Calculated properties

| compound | space group | system | functional | result |
|---|---|---|---|---|
| AlB3As4 | R3m, #160 | uniaxial [1-100] strain of +3%, laterally clamped | DFT-HSE06 | average nearest-neighbor distance ⟨d_NN⟩ 2.116 Å; shortest As nearest-neighbour distance 2.074 Å; longest As bond length in the first coordination shell 2.326 Å |
| Ca2Cu6P5 | I4/mmm, #139 | (001)-plane biaxial strain: -2.4%, cell clamped out of plane | DFT-r2SCAN | average nearest-neighbor distance ⟨d_NN⟩ 2.395 Å; shortest P nearest-neighbour distance 2.219 Å; longest P bond length in the first coordination shell 2.351 Å |
| HfZr2Ru4Ge2Si2 | Immm, #71 | in the HfZr2Ni4Ge2Si2 lattice | DFT-r2SCAN | average nearest-neighbor distance ⟨d_NN⟩ 2.467 Å; mean Ru-site bond distance (CN = 10) 2.607 Å |
| WMo3S4Te4 | P-6m2, #187 | under +0.75% shear between [11-20] and [1-100] | r²SCAN+D3(BJ) | average nearest-neighbor distance ⟨d_NN⟩ 2.563 Å; shortest Mo nearest-neighbour distance 2.438 Å; longest Mo bond length in the first coordination shell 2.692 Å |
| iron(II) disulfide | Pnnm, #58 | in the FeSe2 lattice | DFT-r2SCAN | average nearest-neighbor distance ⟨d_NN⟩ 2.350 Å; mean S-site bond distance (CN = 4) 2.380 Å |
| H5NCl2 | Imm2 | +5.4% shear strain between [010] and [001] | HSE06+D3 | average nearest-neighbor distance ⟨d_NN⟩ 1.218 Å; shortest N nearest-neighbour distance 1.025 Å; longest N bond length in the first coordination shell 1.032 Å |
| FeCo4Pt | P6/mmm, #191 | under +3% shear between [0001] and [11-20] | DFT-r2SCAN | average nearest-neighbor distance ⟨d_NN⟩ 2.399 Å; shortest Fe nearest-neighbour distance 2.525 Å; longest Fe bond length in the first coordination shell 2.675 Å |
| PtLi8 | I4/mmm, #139 | (001)-plane biaxial strain: -3.6%, cell clamped out of plane | DFT-r2SCAN | average nearest-neighbor distance ⟨d_NN⟩ 2.587 Å; longest Pt bond length in the first coordination shell 2.712 Å |
| Al2Te2S3 | C2/m, #12 | in the Ga2Te2S3 lattice | HSE06+D3 | average nearest-neighbor distance ⟨d_NN⟩ 2.431 Å; mean Al-site bond distance (CN = 4) 2.370 Å |
| Cu5Al4 | I4/mmm, #139 | uniaxial [100] strain of -3%, laterally clamped | DFT-r2SCAN | average nearest-neighbor distance ⟨d_NN⟩ 2.498 Å; shortest Cu nearest-neighbour distance 2.449 Å; longest Cu bond length in the first coordination shell 2.624 Å |
| Ti2Ir3CuSi4 | P-4m2, #115 | in the Zr2Ir3CuSi4 lattice | DFT-r2SCAN | average nearest-neighbor distance ⟨d_NN⟩ 2.457 Å; mean Ti-site bond distance (CN = 16) 3.106 Å |
| Hf6AlGaN | P3m1, #156 | in the Hf6InGaN lattice | DFT-r2SCAN | average nearest-neighbor distance ⟨d_NN⟩ 2.421 Å; mean Al-site bond distance (CN = 12) 3.100 Å |
| YPtMn | Pmma, #51 | in the YNiMn lattice | DFT-PBEsol | average nearest-neighbor distance ⟨d_NN⟩ 2.349 Å; mean Pt-site bond distance (CN = 3) 2.423 Å |
| NaKSe | Cmme, #67 | in the NaAgSe lattice | DFT-PBEsol | average nearest-neighbor distance ⟨d_NN⟩ 2.817 Å; mean K-site bond distance (CN = 2) 3.028 Å |
| Hf2TiSiO8 | Cmm2, #35 | (001)-plane biaxial strain: -3%, cell clamped out of plane | DFT-PBEsol | average nearest-neighbor distance ⟨d_NN⟩ 1.854 Å; shortest O nearest-neighbour distance 1.774 Å; longest O bond length in the first coordination shell 2.055 Å |
| Sc2Ni4AlSi3 | P-4m2 | on the lattice of Y2Ni4AlSi3 | DFT-PBEsol | average nearest-neighbor distance ⟨d_NN⟩ 2.427 Å; mean Sc-site bond distance (CN = 16) 3.044 Å |
| Cu2CdGeSe4 | I-4 | on the lattice of Cu2ZnGeSe4 | DFT-HSE06 | average nearest-neighbor distance ⟨d_NN⟩ 2.397 Å; mean Cd-site bond distance (CN = 4) 2.589 Å |
| Ge3Si2C | P3m1 | +3% uniaxial strain along [0001], other dimensions held | DFT-r2SCAN | average nearest-neighbor distance ⟨d_NN⟩ 2.209 Å; shortest Ge nearest-neighbour distance 2.053 Å; longest Ge bond length in the first coordination shell 2.537 Å |
| Ti3S5Te | P31m, #157 | in the Hf3S5Te lattice | r²SCAN+D3(BJ) | average nearest-neighbor distance ⟨d_NN⟩ 2.490 Å; mean Ti-site bond distance (CN = 6) 2.529 Å |
| Sr2GeO2S2 | C2/m, #12 | in the Sr2SnO2S2 lattice | DFT-r2SCAN | average nearest-neighbor distance ⟨d_NN⟩ 2.233 Å; mean Ge-site bond distance (CN = 2) 1.812 Å |
| Ir2Cu2Al3 | I4mm | on the lattice of Co2Cu2Al3 | DFT-r2SCAN | average nearest-neighbor distance ⟨d_NN⟩ 2.460 Å; mean Ir-site bond distance (CN = 8) 2.532 Å |
| Cs2RuCl5Br | I4mm, #107 | uniaxial [100] strain of +1.5%, laterally clamped | DFT-r2SCAN | average nearest-neighbor distance ⟨d_NN⟩ 2.657 Å; shortest Cl nearest-neighbour distance 2.340 Å; longest Cl bond length in the first coordination shell 2.360 Å |
| CuO2F | C2221, #20 | in the AuO2F lattice | r²SCAN+D3(BJ) | average nearest-neighbor distance ⟨d_NN⟩ 1.617 Å |
| WAlO4 | C2/m, #12 | (001)-plane biaxial strain: +2.4%, cell clamped out of plane | DFT-HSE06 | average nearest-neighbor distance ⟨d_NN⟩ 1.929 Å; shortest Al nearest-neighbour distance 1.924 Å; longest Al bond length in the first coordination shell 1.962 Å |
| TiNiAl6 | C2, #5 | uniaxial [100] strain of -2.4%, laterally clamped | DFT-r2SCAN | average nearest-neighbor distance ⟨d_NN⟩ 2.649 Å; shortest Al nearest-neighbour distance 2.616 Å; longest Al bond length in the first coordination shell 2.849 Å |
| MnNi3S4 | P-43m | on the lattice of ZnNi3S4 | DFT-PBEsol | average nearest-neighbor distance ⟨d_NN⟩ 2.148 Å; mean Mn-site bond distance (CN = 10) 2.359 Å |
| Zr3Bi2As | Cmcm, #63 | in the Zr3Bi2Sb lattice | DFT-r2SCAN | average nearest-neighbor distance ⟨d_NN⟩ 2.871 Å; mean As-site bond distance (CN = 7) 2.913 Å |
| titanium digermanide | I4/mmm, #139 | in the MoGe2 lattice | DFT-r2SCAN | average nearest-neighbor distance ⟨d_NN⟩ 2.690 Å; mean Ti-site bond distance (CN = 10) 2.714 Å |
| Bi2Ge2O7 | Fd-3m, #227 | uniaxial [001] strain of +2.4%, laterally clamped | DFT-HSE06 | average nearest-neighbor distance ⟨d_NN⟩ 2.017 Å; shortest O nearest-neighbour distance 1.933 Å; longest O bond length in the first coordination shell 2.213 Å |
| rhombohedral LAO | - | under +1.5% shear between [0001] and [11-20] | DFT-r2SCAN | average nearest-neighbor distance ⟨d_NN⟩ 2.019 Å; shortest La nearest-neighbour distance 2.504 Å |
| IrCo6Ti5 | Cmmm, #65 | in the IrCo6Ni5 lattice | DFT-r2SCAN | average nearest-neighbor distance ⟨d_NN⟩ 2.456 Å; mean Ti-site bond distance (CN = 12) 2.503 Å |
| Ca3V2O8 | C2/m | -2.25% uniaxial strain along [010], other dimensions held | DFT-r2SCAN | average nearest-neighbor distance ⟨d_NN⟩ 1.840 Å; shortest V nearest-neighbour distance 1.685 Å; longest V bond length in the first coordination shell 1.731 Å |